Simulation summary

| Crystal | Symmetry | Case | Method | Remark | Apparent carrier density from the size of the mean Hall coefficient at 295 K [×10²² cm⁻³] | Hall mobility at 295 K per nm of mean free path [cm²/(V s)] |
|---|---|---|---|---|---|---|
| SrSn3 | R-3m | r²SCAN geometry | r2SCAN with spin–orbit coupling + Boltzmann transport with a constant mean free path | the same calculation in r2SCAN missed its lab check | 1.04 | 2.05 |
| SrOs2P2 | I4/mmm | r2SCAN structure | r2SCAN with spin–orbit coupling + Boltzmann transport with a constant mean free path | the same calculation in r2SCAN missed its lab check | 4.32 | 0.745 |
| Ti2Cd | I4/mmm | r²SCAN geometry | r2SCAN + Boltzmann transport with a constant mean free path | this method missed its lab check | 2.04 | 1.58 |
| CaRu2P2 | I4/mmm | r²SCAN geometry | r2SCAN + Boltzmann transport with a constant mean free path | this method missed its lab check; the bands' parts of the mean Hall coefficient nearly cancel, so unequal scattering could change even its sign | 17.4 | 0.193 |
| Ta2V3Si | P63/mmc | r²SCAN geometry | LAK + Boltzmann transport with a constant mean free path | the same calculation in r2SCAN missed its lab check | 4.73 | 1.04 |
| Hf2CuSi4 | Cmcm | r2SCAN-optimized geometry with lattice parameters c < a < b | r2SCAN with spin–orbit coupling + Boltzmann transport with a constant mean free path | the same calculation in r2SCAN missed its lab check; so anisotropic that a polycrystal's value can lie far from the mean | 1.08 | 2.41 |
| Hf2Al3 | Fdd2 | r2SCAN-optimized geometry with lattice parameters c < a < b | r2SCAN with spin–orbit coupling + Boltzmann transport with a constant mean free path | the same calculation in r2SCAN missed its lab check | 1.40 | 2.37 |
| PdP3 | Im-3 | r²SCAN geometry | r2SCAN with spin–orbit coupling + Boltzmann transport with a constant mean free path | the same calculation in r2SCAN missed its lab check | 1.45 | 1.71 |
| Pd2B | Pnnm | r2SCAN-optimized geometry with lattice parameters c < a < b | r2SCAN with spin–orbit coupling + Boltzmann transport with a constant mean free path | the same calculation in r2SCAN missed its lab check; so anisotropic that a polycrystal's value can lie far from the mean | 6.87 | 0.753 |
| YNiGe | Pnma | relaxed using the r2SCAN functional, b the shortest axis and c the longest | PBEsol + Boltzmann transport with a constant mean free path | the same calculation in r2SCAN missed its lab check | 2.72 | 1.44 |
| La6Pd13Zn4 | Im-3m | r²SCAN geometry | LAK + Boltzmann transport with a constant mean free path | the same calculation in r2SCAN missed its lab check | 4.09 | 0.585 |
| weberite-type Ag2Te2O7 | - | after r2SCAN structural relaxation, unit cell with a < c < b | r2SCAN + Boltzmann transport with a constant mean free path | this method missed its lab check; its Fermi surface is small, so slight doping could change this greatly; it has a gap, or nearly one, in some functional, so may be no metal; so anisotropic that a polycrystal's value can lie far from the mean | 0.0663 | 3.34 |